1. AlBN2 [Imm2], Zn substituting for B (site 1 of 3), 12.5% Zn: r2SCAN+D3(BJ) (remark: doubtful: two programs disagree under rev-vdW-DF2) lattice constant b 24.88 Å
2. ordered Hf0.5Zr0.5SeTe [C2/m]: r2SCAN+D3(BJ) lattice constant b 3.861 Å, lattice constant c 12.96 Å, density 6.766 g/cm³, mean distance to the nearest neighbour 2.784 Å, mean distance from Se to its 3 nearest neighbours 2.709 Å
3. MgV2O6 [C2/m], As substituting for O (2-fold site), 1 in 36: DFT (PBEsol) lattice constant b 3.490 Å